formula  space group  case  method  remark  workfunction [eV]  measured
NiAs-type NiTe (10$\bar{1}$0) surface  P6$_3$/mmc  10.3 Å film  PBEsol  -  4.67  -
2H-Au (10$\bar{1}$0) surface  -  15.1 Å film  PBE  -  5.20  Au (phase not stated): work function 5.1 eV (measured in UHV)
Pb  -  thin film exposing the (0001) face, about 15 Å thick, with Ge for the outermost Pb  PBEsol  -  4.39  -
GeSSe  P3m1  free-standing 2D crystal, 3 layers  r²SCAN+D3(BJ)  doubtful  6.30  -
ZrS$_2$  -  Bi dopant on a S site in a sheet, 1 in 24  PBEsol  doubtful  5.52  -
Ge$_2$PBr  -  Li dopant on a Ge site (3-fold site) in a sheet, 12.5% Li  PBE  -  5.66  -
ordered YCI$_{0.25}$Br$_{0.75}$  -  free-standing 2D crystal  PBE  doubtful  4.40  -
ordered Zr$_{0.5}$Ti$_{0.5}$Se$_{1.5}$Te$_{0.5}$  Pm  free-standing 2D crystal, 2 layers  PBE+D3(BJ)  doubtful  5.05  -
ReSTe (001) surface  F$\bar{4}$3m  10.0 Å film  PBE  -  4.58  -
Be$_2$CaGe$_2$ (100) surface  P4/nmm  10.1 Å film  LDA  -  4.33  -
BiInCuZr (100) surface  P4/nmm  8.4 Å film  PBE  -  3.90  -
TiHfC (010) surface  Cmmm  15.3 Å film  r2SCAN  -  3.57  -